Computed values

r²SCAN+U run on LiCrW2O8 (space group C2/c) finished: average Bader volume per Li atom = 3.2 Å^3, average Bader volume per Cr atom = 7.6 Å^3, average Bader volume per W atom = 8.8 Å^3, average Bader volume per O atom = 12.5 Å^3
r²SCAN+rVV10 run on C₃H₂Cl₃N₃ (space group No. 14) finished: average Bader volume per C atom = 6.2 Å^3, average Bader volume per H atom = 2.6 Å^3, average Bader volume per N atom = 17.4 Å^3, average Bader volume per Cl atom = 27.9 Å^3
r2SCAN run on Mg4IrBi (space group C2/c) finished: average Bader volume per Mg atom = 9.1 Å^3, average Bader volume per Ir atom = 46.8 Å^3, average Bader volume per Bi atom = 63.9 Å^3
r2SCAN run on Ti₅Nb₅Ge₆ (space group No. 38) finished: average Bader volume per Ti atom = 10.8 Å^3, average Bader volume per Nb atom = 17.1 Å^3, average Bader volume per Ge atom = 20.1 Å^3
r2SCAN run on AgPt2O6 (space group P-31m) finished: average Bader volume per Ag atom = 14.7 Å^3, average Bader volume per Pt atom = 11.9 Å^3, average Bader volume per O atom = 11.2 Å^3
r²SCAN+rVV10 run on Ag6NbCl12 (space group R-3) finished: average Bader volume per Ag atom = 19.3 Å^3, average Bader volume per Nb atom = 11.0 Å^3, average Bader volume per Cl atom = 26.4 Å^3
r2SCAN run on Ti₆PdBi₂ (space group No. 189) finished: average Bader volume per Ti atom = 13.6 Å^3, average Bader volume per Pd atom = 26.4 Å^3, average Bader volume per Bi atom = 31.5 Å^3
r2SCAN run on Ca₂Pd₄Al₃ (space group No. 64) finished: average Bader volume per Ca atom = 13.2 Å^3, average Bader volume per Pd atom = 26.6 Å^3, average Bader volume per Al atom = 9.8 Å^3